Simulation summary

* gas-phase reaction BMe2(NHEt) → BMe2(NH2) + C2H4: ωB97M-V//PBE0-D3(BJ) (remark: not checked against measurements) ΔrH(298 K) 69.5 kJ/mol, G(products) − G(reactants) at 298 K and 1 bar 26 kJ/mol, G(products) − G(reactants) at 500 K and 1 bar -5 kJ/mol, G(products) − G(reactants) at 700 K and 1 bar -36 kJ/mol
* amorphous indium gallium oxide with an atomic In:Ga ratio of 1:2, O atom (bonded to 2 In and 1 Ga at 1.94 to 2.13 Å), no defects, quench #1: LAK on r2SCAN geometries (remark: such values missed their lab check; a learned potential made the glass) ¹⁷O quadrupole coupling constant (C_Q) 4.77 MHz
* Ir(111) with an adatom, reaction Ir* + 2 HCl(g) + 2 CO(g) → IrCl2(CO)2(g) + H2(g) at the added Ir atom (originally bonded to 3 Ir), 1.59 nm² cell: r2SCAN+rVV10 (remark: not checked against measurements; a structure isn't fully relaxed) overall reaction energy per atom removed -2.58 eV
* amorphous indium gallium oxide with an atomic In:Ga ratio of 1:1, O atom (bonded to 2 In and 1 Ga at 1.83 to 2.19 Å), no defects, quench #4: HSE06 on r2SCAN geometries (remark: such values missed their lab check; a learned potential made the glass) ¹⁷O quadrupole coupling constant (C_Q) 5.34 MHz
* non-crystalline In–Ga–Zn oxide with [In]:[Ga]:[Zn] = 1:2:1, Ga atom (bonded to 4 O; 2.66 Å from the defect) at interstitial H (charge -1; as H on metal; nearest metals Ga at 1.6 Å, Ga at 2.4 Å, Ga at 2.7 Å, Ga at 2.8 Å and Zn at 3.4 Å): HSE06 on r2SCAN geometries (remark: such values missed their lab check; a learned potential made the glass; usually not the lowest form at this charge) ⁷¹Ga quadrupolar coupling constant C_Q 13.1 MHz
* non-crystalline In–Ga–Zn oxide with [In]:[Ga]:[Zn] = 5:1:6, Ga atom (bonded to 4 O; 3.63 Å from the defect) at interstitial H (charge -1; as H on metal; nearest metals Zn at 1.6 Å, Zn at 1.7 Å, In at 2.7 Å, In at 3.4 Å and Ga at 3.6 Å): LAK on r2SCAN geometries (remark: such values missed their lab check; a learned potential made the glass; usually not the lowest form at this charge; includes a lasting rearrangement of the glass; the sign means little, as η is near 1) ⁷¹Ga quadrupolar coupling constant C_Q -17.2 MHz
* zinc-blende AlAs in F-43m, interstitial B: HSE06 minimum B–As interatomic distance in charge state +1 1.84 angstrom, minimum B–Al interatomic distance in charge state 0 2.16 angstrom, minimum B–Al interatomic distance in charge state -1 2.05 angstrom
* amorphous SiO2 with 4.1 OH per nm², reaction O-H* + Si(nPr)(OMe)3 → O-Si(OMe)3* + C3H8 (first ligand exchange), 1.45 nm² cell: r2SCAN+rVV10 (remark: one patch of a glass that a learned potential made) zero-point energy correction to the activation energy from the adsorbed state -0.12 eV, zero-point correction to ETS, with the separated reactants as the zero of energy -0.10 eV, zero-point vibrational contribution to ΔE_ads in the pre-reaction state 0.02 eV, ZPE contribution to the overall reaction energy, with reactants and products both at infinite separation 0.03 eV
* H3O⁺-mediated Si–O bond hydrolysis in SiF3–OSiF3 (SiO2 cluster model) in aqueous solution, 3 extra explicit H2O, [etchant] = 1 M, associative pathway: ωB97M-V/SMD//B3LYP-D4 (remark: this method missed its lab check; the vibrations don't confirm a saddle; probably too high, as the hydronium must stay beside the bond) electronic energy ΔE of transition state 1 (hydrogen transfer and Si–O bond formation) referenced to the free reactants -20.3 kJ/mol
* TaN in #187, H_i, ground-state configuration, H adjacent to 3 Ta and 6 N, H2 gas as the H reservoir: PBEsol on rescaled r2SCAN geometries (remark: not checked against measurements) solution energy E_sol excluding zero-point energy 0.83 eV, solution energy including r2SCAN zero-point energy 1.01 eV
* gaseous TaF2Cl3⁺, doublet, cation of: trichlorodifluorotantalum: ωB97X-D3(BJ) largest ∠Cl–Ta–F 141 degrees, ∠F–Ta–F 98 degrees
* Cu in Fm-3m, free-standing 1.15 nm diameter [110] nanowire, 23 atoms per repeat, 300 K, current along the wire: r2SCAN (remark: not checked against measurements) ballistic Landauer conductance at μ − EF = -0.2 eV 15.7 G₀, ballistic Landauer conductance at μ − EF = -0.1 eV 14.3 G₀, ballistic Landauer conductance at μ − EF = +0.1 eV 16.1 G₀, ballistic Landauer conductance at μ − EF = +0.2 eV 15.2 G₀
* the gas-phase reaction Hf(OtBu)4 + H2O → Hf(OH)(OtBu)3 + tBuOH: ωB97M-V//PBE0-D3(BJ) (remark: not checked against measurements) ΔrH(298 K) 14.0 kJ/mol, G(products) − G(reactants) at 298 K and 1 bar 7 kJ/mol, G(products) − G(reactants) at 500 K and 1 bar 0.0 kJ/mol, G(products) − G(reactants) at 700 K and 1 bar -9 kJ/mol
* cubic Y2O3 in Ia-3, interstitial Pd: HSE06 (remark: a lower state may be missing; less sure for a partly filled d or f shell; a charge may not be stable; the carriers may be the host's own; the host's gap may be too narrow; this method missed its lab check) trap level Et − Ev (2−/3−) 5.61 eV, trap depth Ec − Et (2−/3−) 0.04 eV
* wurtzite AlN in P63mc, P on Al's site, charge -1, spin 1/2, about Cs symmetry, nucleus: N with 1 P at 1.77 Å and 3 Al at 1.88 to 1.95 Å, 1.77 Å from the atom with the most spin, mean of 2 alike: r2SCAN on HSE06 geometries (remark: this charge is never the stable one; in a test radical the isotropic part was over 25% off the all-electron value) ¹⁴N isotropic hyperfine coupling constant 5.08 MHz, dipolar hyperfine coupling T of ¹⁴N (A∥ = A_iso + 2T) 2.44 MHz
* hexagonal La2O3 in #164, Va_La, charge 0, spin 1/2, about C1 symmetry, nucleus: O with 1 O at 1.33 Å and 2 La at 2.63 to 2.84 Å, part of the defect and with the most spin: HSE06 (remark: a lower, rearranged state exists; the state is in doubt) spin-up minus spin-down p occupation in the atom's PAW sphere 0.473 electrons
* wurtzite-type GaN with scandium on 33.3% of the cation sites, filling adjoining basal planes sequentially, stress: 0, cell: Ga32Sc16N48, polarization switching: homogeneous, path: via layered hexagonal: LDA (remark: the same calculation in r2SCAN+rVV10 missed its lab check; real films switch at far lower fields) forward intrinsic coercive field (maximum-slope estimate from the switching path) 26.4 MV/cm, ideal coercive field from the steepest point of the switching energy profile, backward 23.6 MV/cm
* hexagonal GaN, Ni_i, charge +2, spin 1, about C3v symmetry, nucleus: Ga with 4 N at 1.91 to 2.01 Å and 1 Ni at 2.63 Å, 2.63 Å from the atom with the most spin, mean of 3 alike: r2SCAN on HSE06 geometries (remark: the isotropic part lacks core polarization; in a test radical the isotropic part was over 25% off the all-electron value) isotropic hyperfine parameter a(⁶⁹Ga) -6.12 MHz, axial hyperfine coupling constant b of ⁶⁹Ga (with A∥ = a + 2b) 0.83 MHz
* (211) twin boundary of monoclinic HfO2: r2SCAN (remark: may depend on the cell's size) radius of the largest sphere that contains no nucleus 2.12 angstrom
* clean m-HfO2(-111), top Hf atom (originally bonded to 6 O) carrying 4 CF3COO (the surface has 4 H on its O atoms), surface area of 1.31 nm² per cell: r2SCAN+rVV10 (remark: a state may be metastable) Bader charge q of the hafnium atom 2.79 e, total ligand charge by Bader partitioning -3.12 e, Hf atom outward displacement 0.17 angstrom, shortest surface bond of the Hf atom 2.11 angstrom, Nb(Hf–surface), remaining 5
* gaseous InMeBr2⁻, doublet, anion of: dibromo(methyl)indium: ωB97X-D3(BJ) zero-point vibrational energy 0.986 eV, lowest normal-mode frequency (harmonic) 56 cm^-1, highest vibrational frequency in the harmonic approximation 3150 cm^-1
* hydrogenated amorphous silicon carbonitride (SiCN:H) with 39% H (modelled as Si36N22C28H54), reaction Si-CH3 + HCl → Si-Cl + CH4 of one molecule with one Si-CH3 bond, mean over 3 typical bonds: r2SCAN on r2SCAN+rVV10 geometries (remark: the same calculation in r2SCAN+rVV10 missed its lab check on reaction energies; the glass is a bond-switching model; many such bonds gave no path) reaction energy E_rxn (w.r.t. the isolated molecule and bare glass, by-product outgassed, negative if downhill) -1.29 eV
* fcc Al Σ3(112)[1-10] symmetrical tilt grain boundary with Cu solute, solute swapped for an Al atom 2.9 Å from the plane of the boundary, one per 0.78 nm² of boundary area: r2SCAN (remark: this method missed its lab check) solute binding energy relative to a substitutional site in bulk Al, negative if bound 0.03 eV
* CH2OH⁺ + CH2OH + 2e⁻ channel in electron ionization of gaseous HOCH2CH2OH, parent molecule: ethylene glycol: B2GP-PLYP-D3(BJ)//ωB97X-D3(BJ) (remark: this method's mean absolute error is over its lab check's limit) thermochemical onset at 0 K 11.00 eV
* crystalline germanium (Fd-3m) with 8.1×10²⁰ cm⁻³ of phosphorus impurities occupying 1.85% of the lattice sites, neutral dopants in a periodic supercell, undoped r2SCAN lattice parameters, without SOC, CBM taken at L: HSE06 on r2SCAN geometries (remark: not checked against measurements) ΔE_VBM (doped minus undoped, host cores aligned) -0.075 eV, fraction of spectral weight preserved at the valence band edge 98 %, P contribution to the valence band maximum 1.2 %, change in CBM energy due to doping, with the host atom cores as reference -0.176 eV, fraction of spectral weight preserved at the conduction band edge 89 %, proportion of the CBM wavefunction residing on P 6.0 %
* Br⁻ formation from gas-phase NbBr4⁻ by neutral loss of NbBr3: ωB97M-V//ωB97X-D3(BJ) (remark: not checked against measurements) energy change on dissociation at 0 K 3.01 eV
* ZrO2:Sm (Pca2₁, 6.25% cation-site substitution, 1.56% of O sites vacant for charge balance), σ = 0, one Zr30Sm2O63 SQS supercell, coherent polarization reversal with polar/spacer layer exchange: r2SCAN+rVV10 (remark: not checked against measurements) energy barrier to polarisation reversal, ΔEb 33.4 meV per formula unit, reaction energy of polarization switching, E_final − E_initial, without dopant rearrangement 19.8 meV per formula unit, Ps along c (ΔP/2) 46.7 μC/cm²
* reaction H2O2 + Y(OH)2(OSi(OH)3)(H2O) → Y(OH)2(OOH)(H2O) + Si(OH)4 in water, 1 M undissociated species in pure water, implicit solvent only: ωB97M-V/C-PCM//B3LYP-D4 (remark: checked against only a few measurements) ΔG_rxn at 25 °C 0.6 kJ/mol
* Ru(tmm)(CO)3/purge/O3/purge/H2/purge sequence for thermal ALD of Ru on Ru(10-15), doses: 10 Pa for 2 s then 100 Pa for 10 s then 100 Pa for 10 s, with 5 s purges, tmm: trimethylenemethane: a mean-field microkinetic model on r2SCAN+rVV10//rev-vdW-DF2 (worse than guessing on published processes) (remark: this model missed its lab check; every site acts as a step edge in the model; the precursor already loosens a ligand as it lands; the model has no sink for the precursor's carbon, so any that stays limits growth; no sign that the precursor is stable) upper temperature limit of the ALD window (scanned from 50 to 400 °C) 400 °C
* dissociation of adsorbed SiF3N(CH3)2 into adsorbed N(CH3)2 and SiF3 on Si-terminated hexagonal MoSi2(10-11): harmonic transition-state theory on rev-vdW-DF2 (remark: this method missed its lab check on barriers; the saddle is mainly another motion than the bond's breaking) log₁₀ of the forward rate constant kf (s⁻¹) at 200 °C 5.4, log₁₀ of the forward rate constant kf (s⁻¹) at 300 °C 6.4, log₁₀ of the forward rate constant kf (s⁻¹) at 400 °C 7.0, log10 of the reverse rate constant in s⁻¹ at 300 °C, per site at unit coverages 2.5, log10 of the reactive sticking probability at 300 °C -6.5
* non-polar orthorhombic (Pbcn) Hf0.75Zr0.25O2 with uncompensated vacancies on 3.12% of the O sites, fully relaxed, single Hf24Zr8O62 SQS: PBEsol (remark: not checked against measurements) smallest pseudocubic lattice constant 4.956 angstrom, length of the middle pseudocubic axis 5.165 angstrom, largest pseudocubic lattice parameter 5.637 angstrom
* SiC in #186, (10-11) slab, 4H polytype, 15.5 Å slab, relaxed in the 1×1 cell, cut between atomic planes 0.48 Å apart, with Si outermost on one side and C on the other: r2SCAN (remark: may depend on the slab's thickness; may be a surface state) IP (Si termination) 5.38 eV, IP (C termination) 4.83 eV